Simulation summary

Calculations on a surface Ga atom (bonded to 3 O, and to Cl of the adsorbate; 1.1 Å below the adsorbate-free surface's top heavy atom) beside reacted MoO2Cl2 (split into ClMoO2 (on O) and Cl (on Ga)) on amorphous InGaZnO4 with a surface OH density of 6.9 nm⁻² (adsorbed at a surface density of 0.86 × 10¹⁴ per cm²) with HSE06 ΔSCF on r²SCAN+rVV10 geometries (remark: its lab check passed, but had no case like this; one small patch, and a learned potential made the glass; the surface is metastable, as it has a lower form; other products may be lower) yield a ΔEB(Ga 2p3/2) relative to the substrate line of 0.83 eV.